Simulation summary

With r2SCAN, we obtain for an AuZr₆N₄(001) slab (I4/mmm, no. 139) an electron work function of 1.91 eV. With r²SCAN+rVV10, we obtain for a Hf₂Sb₃Te(100) slab (P4/nmm, no. 129) an electron work function of 4.78 eV. With r²SCAN+rVV10, we obtain for a ThRu₂Si₂(103) slab (I4/mmm, no. 139) an electron work function of 4.05 eV. With PBE, we obtain for the (100) surface of B2 HfPt (Pm-3m) an electron work function of 4.54 eV. With r²SCAN+rVV10, we obtain for a LaIr(111) slab (Cmcm, no. 63) an electron work function of 3.52 eV. Calculations on a LaIrAl(101) slab (Pnma, no. 62) with PBE yield an electron work function of 2.81 eV. Calculations on an Ir₂Si(111) slab (Fm3̄m, no. 225) with r2SCAN yield an electron work function of 5.21 eV. With PBE, we obtain for the (0001) surface of Ba2CuS (P-3m1) an electron work function of 3.05 eV. Calculations on an YbPtZn(101) slab (Pnma, no. 62) with r2SCAN yield an electron work function of 3.91 eV. With r2SCAN, we obtain for the (210) surface of BaAuGa (P213) an electron work function of 2.98 eV. With r²SCAN+rVV10, we obtain for an AgTi₂NbS₆(21̄1̄6) slab (R3̄, no. 148) an electron work function of 5.15 eV. Calculations on a Ba₂IrGa(001) slab (P2₁/m, no. 11) with r2SCAN yield an electron work function of 1.96 eV. With r2SCAN, we obtain for a LaPt₂Si₂(103) slab (P4/nmm, no. 129) an electron work function of 3.90 eV. Calculations on a Zr₂RePd(111) slab (Fm3̄m, no. 225) with r²SCAN+rVV10 yield an electron work function of 3.65 eV. Calculations on an Ir₂AlB₂(103) slab (I4/mmm, no. 139) with PBE yield an electron work function of 5.00 eV. Calculations on the (0001) surface of Sr4Cu13 (R-3m) with PBE yield an electron work function of 2.17 eV. With r²SCAN+rVV10, we obtain for the (211) surface of TiVRe2 (Fm-3m) an electron work function of 4.25 eV. With r²SCAN+rVV10, we obtain for the (001) surface of CaTh3Ni4 (Pmmn) (no spin) an electron work function of 2.82 eV. Calculations on a Pd₈P(101) slab (P4/nmm, no. 129) with r2SCAN yield an electron work function of 4.72 eV. Calculations on a L12 PtAu₃(111) slab (Pm3̄m, no. 221) with r²SCAN+rVV10 yield an electron work function of 5.41 eV. With r2SCAN, we obtain for the (001) surface of CsRh2Ge2 (I4/mmm) an electron work function of 1.04 eV. With r2SCAN, we obtain for a L21 Ni₂TaAl(111) slab (spin-paired calculation) an electron work function of 4.62 eV. With r2SCAN, we obtain for a DyCoSi(201) slab (Pnma, no. 62) an electron work function of 3.66 eV. Calculations on the (100) surface of gold dioxide (AuO₂) (P4₂/mnm, no. 136) with r2SCAN yield an electron work function of 7.94 eV.